First-principles data

Crystal  Space group  Functional  Formation energy [eV/atom]
BaSi6  Im-3m, cubic  DFT-r2SCAN  -0.12